Calculated properties

| formula | functional | remark | hopping barrier along the easiest diffusion direction [eV] |
|---|---|---|---|
| isolated In adatom on the bare Si–O–Si-reconstructed α-quartz SiO2(0001) slab | HSE06//r2SCAN+rVV10 | the same calculation in r2SCAN+rVV10 missed its lab check on barriers | 0.021 |